OFR2 run on ZnTa5 (space group P-62m) finished: DOS within ~0.2 eV of EF = 1.323 states/eV per atom
SevenNet-l3i5 (machine-learned potential) run on Sc2NiZn (space group Amm2) (remark: without LO-TO splitting) finished: maximum zone-center phonon frequency (no LO-TO splitting) = 214 cm^-1
GGA-PBEsol run on AuLa2Si (space group Amm2) finished: DOS within ~0.2 eV of EF = 0.945 states/eV per atom, average Fermi velocity = 2.479 10⁵ m/s, Voigt–Reuss–Hill shear modulus = 25.14 GPa, E_Hill = 66.84 GPa, unscreened plasma energy averaged over polarisation directions = 2.980 eV, direction-averaged ρλ = 17.15 10⁻¹⁶ Ω m²
r²SCAN run on Ruddlesden-Popper SnBa2O4, +3% [001]/[100] shear strain (remark: without LO-TO splitting) finished: maximum zone-center phonon frequency (no LO-TO splitting) = 605 cm^-1
HSE06 run on Hg3MgTe4 (space group P-43m) finished: enthalpy of mixing ΔH_mix from the F-43m end members HgTe and MgTe = 7.179 meV atom⁻¹
LDA run on GaSnSb (space group P-3m1) finished: DOS within ~0.2 eV of EF = 0.026 states/eV per atom
r2SCAN+rVV10 run on Pt3Pd3Co2 (space group Fmmm) finished: magnetization M = 0.82 μB/atom
mBEEF run on GdGaO3 (space group C2/m) (remark: doubtful: it includes the strain energy of another functional's geometry) finished: enthalpy of mixing ΔH_mix from the C2/m end members Ga2O3 and Gd2O3 = 129.3 meV atom⁻¹
r²SCAN run on Pb3SnSTeSe2 (space group Pmm2), uniaxially strained by +1% along [100] finished: volume per atom = 30.1 Å^3/atom
PBEsol+D3(BJ)-ATM run on TaKF6 (space group Fm-3m) (remark: without LO-TO splitting) finished: maximum zone-center phonon frequency (no LO-TO splitting) = 689 cm^-1
GGA-PBEsol run on Sc2SbSe (space group P-6m2) finished: heat of formation = -1.31 eV per atom
r2SCANh run on Sn2CdPb2S5 (space group R-3m) finished: computed Eg^dir = 0.800 eV
r2SCAN+rVV10 run on CuIrHf (space group Cmcm), -2.25% (010) biaxial strain, out-of-plane dimension fixed finished: computed Eg = 0.00 eV
r²SCAN run on Zn2Cu4Y (space group I4/mmm), +2.25% (001) biaxial strain, out-of-plane dimension fixed finished: DOS within ~0.2 eV of EF = 0.454 states/eV per atom, mean biaxial stress (tension positive) = 5.429 GPa
GGA-PBEsol run on Cd2Ca3 (space group P-3m1), at the lattice parameters of Ca3Ag2 finished: electrical resistivity at 300 K = 31.8 μΩ-cm
GFN1-xTB (tight binding) run on SnGe7C4 (space group P3m1) finished: volume per atom = 16.5 Å^3/atom
PET-MAD-S 1.6 (machine-learned potential) run on Al2La2Sr (space group Cmmm) (remark: without LO-TO splitting) finished: maximum zone-center phonon frequency (no LO-TO splitting) = 297 cm^-1
GGA-PBEsol run on In6As5N (space group P31m), (10-10) biaxial strain, ε = -1% finished: lowest optical phonon frequency at Γ (imaginary shown as negative) = 40.01 cm^-1
r²SCAN run on TaInF6 (space group Fm-3m) finished: volume per atom = 25.7 Å^3/atom
OFR2 run on Al2Lu3Y3O2 (space group Fmmm) finished: DOS within ~0.4 eV of EF = 0.578 states/eV per atom
AM05 run on Ta3Mn (space group Cmmm), on the lattice of W3Mn finished: DOS within ~0.2 eV of EF = 0.845 states/eV per atom, average Fermi velocity = 4.408 10⁵ m/s
LDA run on Sr6Se3TeS2 (space group C2/m) finished: computed Eg^dir = 1.984 eV
r²SCAN run on VNbB8 (space group C2/m), at 12 gigapascals finished: largest V–ligand distance in the first coordination shell = 2.285 Å, volumetric strain = -4.382 %
HSE06 run on Mo2Ta2Se5Te3 (space group P3m1) finished: computed Eg = 0.00 eV